First-principles data

RPBE//rev-vdW-DF2 gives the dissociation of adsorbed MoOI2 into adsorbed MoOI and I on Mo(110) (remark: this method puts whole depositions too far uphill) a reaction energy at infinite separation of the adsorbed species of -0.55 eV.
RPBE//rev-vdW-DF2 gives the reaction Ru(C2H5)(CO)* → Ru(C2H5)* + CO* on Ru(10-15) (remark: this method puts whole depositions too far uphill) a reaction energy at infinite separation of the adsorbed species of 0.05 eV.